Calculated properties

Compound & Case & Theory & Remark & Result \\
\hline
Ge at the (11-23)[1-100] symmetric tilt grain boundary in hcp Ru & substituting for Ru 1.7 Å from the boundary plane, one solute atom per 0.83 nm² & r²SCAN & this method missed its lab check & solute segregation energy, referenced to a substitutional site in bulk Ru (negative values favour segregation) -0.81 eV \\
Al at the coincidence interface of Ru(0001) with N-terminated WC-type TaN(0001) & one solute atom per 1.01 nm², matched at 16:13 surface cells, rotated by 13.9°, TaN strained by 2.2% and 2.2% & RPBE & not checked against measurements; an idealized interface, with no sites tried inside the TaN & ΔE_seg for the most stable segregation site, bulk Ru substitutional reference (negative = attractive) -0.89 eV \\
F at the coincidence boundary between Ru (0001) and 3C-SiC (111) terminated by Si & one solute atom per 0.76 nm², matched at 4:3 surface cells, rotated by 30°, SiC strained by 1.4% and 1.4% & r²SCAN & not checked against measurements; an idealized interface, with no sites tried inside the SiC & ΔE_seg for the most stable segregation site, bulk Ru substitutional reference (negative = attractive) -3.04 eV \\